Simulation summary

compound	symmetry	system	method	remark	result
B-doped silica glass with B/Si = 4/15 (simulated as Si30B8O72)	-	one H2O molecule, at one cell's bottleneck, in a ring of 6 Si, 4 B and 10 O atoms, centred 1.55 Å from the nearest atom of the undisturbed glass, closest contact H to O 1.86 Å, at the transition state	r²SCAN+rVV10	the glass is a bond-switching model; a lower path may be missing	harmonic wavenumber ν̃ of the 7th highest guest mode in a rigid glass matrix 250 cm-1; harmonic wavenumber ν̃ of the 8th highest guest mode in a rigid glass matrix 130 cm-1
the aqueous oxidation of the Ge-Ge bond of GeH3-GeH3 (a cluster model of germanium) by peracetic acid	-	3 further explicit waters, etchant at 1 mol/L, one-step oxidation	LC-ωPBE-D3(BJ)/SMD//B3LYP-D4	this method missed its lab check	Gibbs energy of the transition state relative to the separated reactants (2 Ge-O bonds form, Ge-Ge breaks, O-O breaks and H transfer, 25 °C) 180.1 kJ/mol
clean GaAs(110) surface	-	etch step (*As)2(*AsH)GaF → the surface without it + GaF(g) (GaF leaving; once the site has reacted with 1 HF), 1.35 nm² slab model	HSE06-D3(BJ)//r²SCAN+rVV10	its k-points omit Γ, so the gap may be too wide	calculated band gap of the thin slab before the reaction step, including surface states 2.06 eV; highest occupied orbital energy of the initial slab on the absolute vacuum scale -5.92 eV; E_LUMO − E_vac of the slab before reaction -3.86 eV; calculated post-step slab gap (thin slab, incl. surface states, free of gaseous products) 1.75 eV; slab HOMO energy vs. vacuum after reaction, with any gas-phase product removed -5.64 eV; vacuum-aligned lowest unoccupied level of the product slab, free of gaseous products -3.89 eV
V_Ge near the interface of a pseudomorphic Ge film on Si(001)	-	0.7 Å into the Ge from interface 1, at a site bonded to 2 Ge + 2 Si	HSE06	one site in one model; this method missed its lab check	thermodynamic transition level ε(0/-1) relative to the Ge valence band maximum 0.01 eV; (0/-1) charge transition level below the CBM of Ge 0.44 eV; thermodynamic transition level ε(0/-1) relative to the Si valence band maximum 0.97 eV; (0/-1) charge transition level below the CBM of Si 0.16 eV; thermodynamic transition level ε(-1/-2) relative to the Ge valence band maximum 0.21 eV; (-1/-2) charge transition level below the CBM of Ge 0.24 eV
Si-I	-	substitutional B dopant adjacent to a Ni interstitial (B_{Si}–Ni_{i}), charge 0, spin 1/2, about Cs symmetry, nucleus: B with 4 Si at 2.07 to 2.17 Å and 1 Ni at 2.10 Å, part of the defect, 2.1 Å from the atom with the most spin	DD-PBE0 on HSE06 geometries	another electronic state than HSE06's	isotropic ¹¹B hyperfine coupling constant -5.10 MHz; A_dip(¹¹B) (A∥ = A_iso + 2A_dip) -0.80 MHz; local spin population from Voronoi analysis 0.012 electrons
single oxygen vacancy near the interface between (100)-oriented orthorhombic HfO2 and the amorphous SiO2 beneath it	-	z = 0.6 Å into a-SiO2 (z = 0 at interface 1), bonding neighbors: 1 Hf, 1 Si	r²SCAN	one site in one model; a metastable level in HSE06; the carrier is trapped on other atoms nearby; not converged with the cell's size; the same calculation in HSE06 missed its lab check	trap level E_t(-1/-2) referenced to E_V of orthorhombic HfO2 4.37 eV
ordered Hf0.5Zr0.5O2	No. 7	Ga replacing Hf adjacent to an O monovacancy (GaHf–VO), O position, neighbour shell 2 Hf + 1 Zr averaging 2.11 Å, spin moment 1 μB at q = +2, 0 μB at q = +1	DD-r²SCAN	the host itself traps this carrier about as well	ε(+2/+1) − E_v 0.94 eV; E_c − ε(+2/+1) 5.39 eV
atomic Si on the Al-terminated Al3Ti(110) surface	-	1.4 Si atoms/nm², most stable site	rev-vdW-DF2	metastable, as a structure with a displaced host atom lies lower	height h of Si above the top atoms of the bare surface 0.93 Å; shortest Si–Al distance 2.45 Å; Bader charge of the silicon atom -1.42 e
α-Al2O3	No. 167	Be replacing Al (BeAl), charge +2, C3 symmetry, local vibrational mode: the only one, 2-fold degenerate	RPBE at r²SCAN's lattice	its lab check passed, but had no case like this; the ground state's spin is unsure; may lie within the host's longitudinal optical band	wave number within the harmonic approximation 914 cm-1
the aqueous oxidation of the Ge-Ge bond of GeH(GeH3)2-GeH3 (a cluster model of germanium) by peracetic acid with HF	-	3 further explicit waters, etchant at 1 mol/L, its parts already together, one-step oxidation	ωB97M-V/SMD//B3LYP-D4	this method missed its lab check; B3LYP-D4 and ωB97M-V disagree, so the saddle may be misplaced; probably too high, as this functional overestimates saddles with a long O-O bond; ωB97M-V's barriers for Ge and SiGe are far above those from measured etch rates	Gibbs energy of activation at 25 °C taken as the largest increase from the reactants or any preceding minimum 146.5 kJ/mol; lg(k/s⁻¹) per bond from Eyring theory at 25 °C and c(preassociated etchant) = 1 mol/L -12.9
fcc Ni	-	Ta-vacancy complex (TaNi–VNi), at the global minimum of its migration energy profile	RPBE	this method missed its lab check	algebraically smallest eigenvalue of P_ij, the elastic dipole tensor (positive if the crystal expands) -0.3 eV; P_2, elastic dipole tensor eigenvalue with P_1 ≤ P_2 ≤ P_3 (positive for expansion) 2.5 eV; elastic dipole tensor, max. principal value (> 0 for expansion) 3.5 eV
Ta5N6	P63/mcm	Hf migration by the interstitial mechanism	r²SCAN	not checked against measurements; the ideal crystal is unstable in this method; a lower path may be missing; may be a little too low, as the path may rely on the cell's periodic images	barrier to migration parallel to the (001) plane 5.52 eV; upper bound on the barrier to 3D long-range migration, E_m 6.84 eV; solution energy at the highest saddle point, relative to bulk Hf 5.24 eV; activation energy for migration as a true interstitial, with no stop on a host atom's site 14.80 eV
H_i near the interfaces of the Hf0.5Zr0.5O2/SiO2/Si(001) stack	-	1.7 Å into amorphous SiO2 from interface 2 = first SiO2/Hf0.5Zr0.5O2 boundary, +1 state bonded to 1 O, -1 state bonded to 2 Hf	TASK	one site in one model; one charge is only metastable; its depth differs with its charge; the same calculation in HSE06 missed its lab check	thermodynamic transition level ε(0/-1) relative to the Si valence band maximum -2.38 eV
SiH(CH3)3(a) → SiH(CH3)2(a) + CH3(a) on Mo(110) precovered with 2.9 × 10¹⁴ (CH3)3CN/cm²	-	lateral cell area: 1.75 nm²	rev-vdW-DF2	this method missed its lab check on clean surfaces' barriers; only an estimate, as no saddle converged	activation barrier relative to the adsorbed reactant 0.98 eV; apparent activation energy relative to the gas-phase reactant 0.60 eV
amorphous indium-gallium oxide (1:5 In:Ga)	-	nearest metal to an H on metal at an O vacancy holding one H (charge -1; with two electrons trapped on metals)	LAK ΔSCF on r²SCAN geometries	not checked against measurements; a learned potential made the glass; some sites may ionize in a larger cell; some sites include a lasting rearrangement of the glass; most sites are probably less stable than at charge +1	1σ scatter in ΔE_B(Ga 2p) over 22 sites where the atom is Ga 0.36 eV
amorphous Hf2Si2O5N2	-	reaction Si-O + H2 → Si-H + H-O of one molecule with one Si-O bond, at one 1.59 Å bond picked as typical, with the attacked Si bonded to 2 O and 2 N, and the leaving O to 1 Si and 1 Hf at an angle of 171° to the bond	transition-state theory on r²SCAN+rVV10	not checked against measurements; a learned potential made the glass; other bonds change too; may be several orders of magnitude too high; the search is unsure in glasses with a metal; the attacked bond doesn't fully break; no tunnelling or back reaction	base-10 logarithm of the unimolecular rate constant in s⁻¹ for reaction of the pre-reactive complex at 25 °C -33.9; decadic logarithm of the rate in s⁻¹, normalised per bond, with the dissolved molecules in equilibrium with 1 bar of gas at 25 °C -34.9
reaction MoH* + H* → Mo* + H2* on Mo/Si-terminated tetragonal MoSi2(110)	-	-	rev-vdW-DF2	-	stretched Mo-H bond length in the TS geometry (bond breaking) 2.15 Å; forming H–H bond length in the transition state 1.26 Å; rigid-slab imaginary frequency at the first-order saddle point, given as a positive number 752 cm-1; net QTAIM charge on the adsorbate in the transition state -0.43 e; ΔE_ZPE‡ for the forward reaction -0.02 eV
V-doped SiGe (F-43m, 6.25% of Si sites substituted, 1.5×10²¹ cm⁻³)	-	ordered alloy, periodic dopants in charge state q = 0, undoped lattice parameters from r2SCAN, w/o SOC	TASK on r²SCAN geometries	not checked against measurements	mean energy of the majority-spin V d level in the conduction band above the valence band edge 1.31 eV; lower band edge of the majority-channel V d resonance in the conduction band with respect to the VBM 1.06 eV; majority-spin V d CB resonance, upper edge above E_v 1.51 eV; occupation of the majority-spin V d level in the conduction band 0.0 %; V contribution to the V d level in the conduction band, majority-spin channel 60 %
Si(001)–SiO2 interface model 3	-	Si atom (bonded to 3 Si at 2.30 to 2.42 Å; 2.5 Å from the defect's centre; 2.3 Å into the Si from the interface) at a Si vacancy with added 2 H (charge -1; spin moment 1 μB; 3.4 Å into the Si from the interface) in a stack	PBEsol ΔSCF on HSE06 geometries	atoms' shifts narrowly missed their lab check; one small model of the interface; the frozen core made Si's shifts 12% too large in test molecules	initial-state component of the Si 2p binding-energy shift, referenced to the average peak position inside the pristine silicon -0.71 eV; screening contribution to the Si 2p binding-energy shift with respect to the average inside the silicon without the defect -0.25 eV
the aqueous oxidation of the Ge-Si bond of GeH2(SiH3)-SiH3 (a cluster model of SiGe) by Br2	-	3 further explicit waters, etchant at 1 mol/L, one-step oxidation	LC-ωPBE-D3(BJ)/SMD//B3LYP-D4	this method missed its lab check; ωB97M-V's barriers for Ge and SiGe are far above those from measured etch rates	Gibbs energy of activation at 25 °C taken as the largest increase from the reactants or any preceding minimum 124.9 kJ/mol; base-10 logarithm of the per-bond Eyring rate in s⁻¹ at 25 °C and an etchant concentration of 1 mol L⁻¹ -9.1
an extra Ge atom in amorphous AlN	-	charge +4, Fermi level at mid-gap, mean over cells' lowest sites	r²SCAN+rVV10 on r²SCAN geometries	not checked against measurements; a learned potential made the glass	solution energy referenced to bulk Ge 4.98 eV; solution energy relative to a free germanium atom 0.92 eV
amorphous gallium-zinc oxide (5:1 Ga:Zn)	-	Ga atom (bonded to 4 O at 1.85 to 1.87 Å), no defects, quench #5	LAK on r²SCAN geometries	such values missed their lab check; a learned potential made the glass	quadrupole interaction constant C_Q of the ⁷¹Ga nucleus -17.0 MHz
α-cristobalite SiO2(101) surface with 4.9 single silanol groups per nm²	-	band of the bend of OH bonded to Si and Ta (mixed with the Si-O stretch of OH bonded to Si and Ta; motion of the slab's own bonds; one mode per cell) at the reacting site before the step Ta-O-H* + HfCl4 → Ta-O-HfCl3* + HCl (earlier: TaCl5 binds at O-H and loses Cl as HCl, then H2O replaces the grafted group's Cl with OH, releasing HCl (four times)), A_cell = 1.6 nm²	r²SCAN+rVV10	-	participation of the named motion in the band 49 %
the reaction Al(EtCp)Cl2* → AlCl2* + (EtCp)* on Al/Co-terminated CoAl(110)	-	-	r²SCAN+rVV10//rev-vdW-DF2	the same calculation in rev-vdW-DF2 missed its lab check; an adsorbate's ring lies on the surface, and has nearly left its metal; the energy of spin polarization is rev-vdW-DF2's; the program warned about an electronic state; the slab's lower magnetic state isn't used	activation barrier relative to the adsorbed reactant 0.69 eV
the gas-phase oxidative addition Mo(CH2CHCHCH2)2 + NH3 → MoH(CH2CHCHCH2)2(NH2)	-	-	ωB97X-D3(BJ)	-	entropy of activation at 298 K and 1 bar relative to the separated reactants on the triplet path -150.8 J/(mol K); ZPE correction to ΔH‡ (triplet surface, relative to separated reactants) -4.6 kJ/mol
TiAl	No. 123	freestanding NW (wire axis ∥ [110], D = 1.71 nm), indices of the four-atom cell, 40 atoms per repeat, Al20Ti20	r²SCAN	-	fraction of bulk bonds broken in the ideal cut (bond cutoff 3.37 Å) 15 %; share of atoms with fewer nearest neighbours than in the bulk (ideal cut) 48 %
β-Si3N4	P63/m	C on Si's site next to Ti on Si's site, charge -3, spin 1/2, about C1 symmetry, nucleus: Si with 4 N at 1.65 to 1.75 Å, 3.08 Å from the atom with the most spin	PBEsol on HSE06 geometries	the isotropic part lacks core polarization	isotropic ²⁹Si hyperfine parameter A_iso -31.8 MHz; silicon-29 dipolar hyperfine coupling constant (A∥ − A_iso)/2 -1.37 MHz
amorphous In-Zn oxide (In:Zn = 5:1)	-	O atom (bonded to 3 In; 3.35 Å from the defect) at interstitial H (charge +1; as a hydroxyl; nearest metals Zn at 2.4 Å, In at 2.6 Å, In at 2.7 Å, In at 3.0 Å and In at 3.1 Å)	r²SCAN	not checked against measurements; a learned potential made the glass; without the cell's charged background, about 0.2 eV higher per unit of positive charge; with the core hole its sign may differ	initial-state contribution to the O 1s binding energy shift from the average over O atoms in the defect-free film 0.14 eV; initial-state oxygen 1s core-electron binding energy minus that of the same atom without the defect 0.23 eV
amorphous InGaZnO4 of low density (5.53 g/cm³)	-	In atom (with a share of the trapped electrons; neighbours O at 2.18, 2.20, 2.29, 2.33 and 2.41 Å; nearest metal In at 3.11 Å; 1.89 Å from the defect) at an O vacancy with one H 2.6 Å away (charge -1; as H on metal; the missing O was bonded to 2 In and 1 Zn; the metals nearest to the vacant site are In at 1.5 Å, In at 1.9 Å, Zn at 3.3 Å, Zn at 3.4 Å and Zn at 3.5 Å)	LAK on r²SCAN geometries	such values missed their lab check, which had only other elements; a learned potential made the glass; the structure isn't a minimum in HSE06; metals trap two of the electrons, and in HSE06 such forms are almost never as stable as charge +1	¹¹⁵In NMR quadrupolar coupling parameter C_Q 160 MHz; η (EFG) 0.77
Si2N2O	Cmc21	C migration by the interstitial mechanism, path: the lowest for long-range travel along one line, charge -2	r²SCAN	a rival form or path lies close; not checked against measurements	minimum eigenvalue of ΔP_ij = P_ij(saddle) − ⟨P_ij(ground state)⟩, averaged over orientations, P being the elastic dipole tensor (positive for expansion) -12.2 eV; intermediate principal value of the saddle-point elastic dipole tensor relative to the orientation-averaged ground state (positive = expansive) -1.9 eV; largest principal value of the saddle-point elastic dipole tensor relative to the orientationally averaged ground-state dipole tensor (positive for lattice expansion) 6.1 eV
polar orthorhombic (Pca21) Hf0.5Zr0.5O2 with Sn on 6.25% of the cation sites	-	(001) film at 0% biaxial strain, one quasi-random Hf15Zr15Sn2O64 cell, uniform polarization reversal with oxygen crossing the cation planes, through Pbcm	r²SCAN+rVV10	not checked against measurements	polarization switching barrier 149.9 meV per formula unit; ΔE between final and initial polarization states, E_final − E_initial, with dopants kept on their original sites 0.6 meV per formula unit; P_sp (half the switching charge along c) 69.0 μC/cm²
wurtzite AlN	-	Mg replacing Al adjacent to Mg replacing Al (MgAl–MgAl), charge +1, spin 3/2, about C1 symmetry, nucleus: Al with 4 N at 1.86 to 1.91 Å, 3.74 Å from the atom with the most spin	HSE06	-	²⁷Al nuclear quadrupole coupling constant (NQCC) 5.38 MHz; quadrupole asymmetry parameter 0.52; local spin population from Voronoi analysis -0.002 electrons; integrated s spin density inside the atomic PAW sphere -0.003 electrons; integrated p spin density inside the atomic PAW sphere -0.003 electrons; integrated d spin density inside the atomic PAW sphere 0.005 electrons